Simulation summary

Task: estimate the BEEF-vdW result for Ni₄CuAl₅ in P4/mmm.
Answer: average DOS within approximately ±0.2 eV of the Fermi level 0.366 states/eV per atom

Q: What does DFT-PBEsol give for the (10-10) surface of ScCuIn in P-62m (19.0 Å film) (remark: doubtful)?
A: The average DOS within approximately ±0.2 eV of the Fermi level is 0.519 states/eV per atom.

Q: What does DFT (r2SCAN) give for LaPtAs in P-6m2?
A: The average DOS within approximately ±0.2 eV of the Fermi level is 0.325 states/eV per atom and the mean magnitude of the group velocity on the Fermi surface is 3.469 10⁵ m/s.

Q: What does DFT-PBEsol give for the (010) facet of ordered Ge₂.₅Si₁.₅C in Imm2 (film thickness 7.3 Å)?
A: The average DOS within approximately ±0.2 eV of the Fermi level is 0.230 states/eV per atom.

Task: estimate the DFT-PBEsol result for the (100) surface of ZrNi2Al5 in I4/mmm (10.0 Å film).
Answer: average DOS within approximately ±0.2 eV of the Fermi level 0.446 states/eV per atom

Task: estimate the r2SCAN+SOC result for the (101̄0) facet of MgLaPd₂Ge₂ in P3̄m1 (film thickness 3.7 Å).
Answer: average DOS within approximately ±0.2 eV of the Fermi level 0.572 states/eV per atom

Q: What does EV93 give for ScZrSnC in P63mc?
A: The average DOS within approximately ±0.2 eV of the Fermi level is 0.275 states/eV per atom.

Q: What does HISS give for a (001) film of FeAs (about 9 Å thick, with Bi for the outermost As)?
A: The average DOS within approximately ±0.2 eV of the Fermi level is 0.159 states/eV per atom, the spin polarization near E_F is 52.18 % and the largest local spin magnetic moment μ_spin is 2.980 μ_B.

Task: estimate the DFT (r2SCAN) result for a (110) film of Zr₂TiCu (approximately 11 Å thick, with Mn on the outermost Cu sites) (remark: doubtful).
Answer: average DOS within approximately ±0.2 eV of the Fermi level 1.129 states/eV per atom

Task: estimate the hybrid DFT (HSE06) result for the (100) facet of TaPd in P4/nmm (film thickness 8.2 Å).
Answer: average DOS within approximately ±0.2 eV of the Fermi level 0.960 states/eV per atom

Task: estimate the DFT (r2SCAN) result for the (001) surface of TiCuB in Cmcm (4.5 Å film).
Answer: average DOS within approximately ±0.2 eV of the Fermi level 0.512 states/eV per atom

Task: estimate the hybrid DFT (HSE06) result for the (101̄1) facet of AlB2-type YB₂ in P6/mmm (film thickness 11.4 Å).
Answer: average DOS within approximately ±0.2 eV of the Fermi level 0.266 states/eV per atom

Task: estimate the DFT-PBEsol result for NaTmS2 in R-3m.
Answer: average DOS within approximately ±0.2 eV of the Fermi level 2.145 states/eV per atom, mean magnitude of the group velocity on the Fermi surface 0.516 10⁵ m/s, spin polarization near E_F -94.05 % and largest local spin magnetic moment μ_spin 1.669 μ_B

Task: estimate the DFT (r2SCAN) result for the (11-20) surface of Mg4Au3Cu in R-3m (4.6 Å film) (remark: doubtful).
Answer: average DOS within approximately ±0.2 eV of the Fermi level 0.403 states/eV per atom

Task: estimate the HSEsol result for the (010) facet of WTi₂VC₄ in C2/m (film thickness 6.0 Å).
Answer: average DOS within approximately ±0.2 eV of the Fermi level 0.394 states/eV per atom

Task: estimate the HISS+SOC result for the (010) surface of CuGe2As3 in Imm2 (17.7 Å film).
Answer: average DOS within approximately ±0.2 eV of the Fermi level 0.091 states/eV per atom